r2SCAN run on BaCo2P2 in P3221 finished: mean electron effective mass = 0.91 electron masses
r2SCAN run on PbSnO3 in Fd-3m finished: quadrupole coupling size (O) = 3.69 MHz, highest NQR line (O) = 1.10 MHz
r2SCAN+rVV10 shifted to the HSE06 gap run on Fr2Na3Br5 in C2/m finished: onset of direct absorption at 1 per μm = 5.09 eV, calculated onset above band gap = 0.13 eV, onset of direct absorption at 10 per μm = 6.12 eV, direct absorption at 589 nm = 0.00 per μm, efficiency of an ideal solar cell 0.5 μm thick by direct absorption = 0.0 %
HSE06 run on CuGaAl4Se8 in P-42m finished: calculated least direct gap = 2.22 eV, calculated band gap with spin-orbit coupling = 2.01 eV
r2SCAN+rVV10 shifted to the HSE06 gap run on CsK(OH)I in P21/m finished: refractive index at 589 nm (along b) = 1.71, refractive index at 589 nm (at 42° from c) = 1.72, refractive index at 589 nm (at 23° from a) = 1.72
r2SCAN run on ScPd6Zn5 in Cmmm finished: volume = 14 Å³ per atom
r2SCAN run on Ag3IO6 in C2/m finished: volume = 13 Å³ per atom
r2SCAN+rVV10 run on Ba2NiSb2 in C2/m finished: mean Bader charge (Ba) = 1.26 e, mean Bader charge (Ni) = -0.42 e, mean Bader charge (Sb) = -1.05 e
r2SCAN run on Hf6ZnGa2 in P-62m finished: states at the Fermi level = 0.77 per eV per atom
r2SCAN run on Y8Pd2Au in C2/m finished: plasma frequency = 2.20 eV, rms Fermi velocity = 2.28 ×10⁵ m/s, resistivity times mean free path = 24.6 ×10⁻¹⁶ Ω m², lowest plasma frequency = 1.86 eV, highest plasma frequency = 2.49 eV, resistivity times mean free path along best axis = 19.6 ×10⁻¹⁶ Ω m²
r2SCAN run on Ba5Pt2In in I4/mcm finished: site moments (In) = -0.03 μB
r2SCAN+rVV10 run on La4GeAs2Te in P2/m finished: elastic constant (C44) = 52.7 GPa, elastic constant (C55) = 53.6 GPa, elastic constant (C66) = 39.7 GPa, elastic constant (C15) = -21.0 GPa, elastic constant (C25) = 20.5 GPa, elastic constant (C35) = -1.0 GPa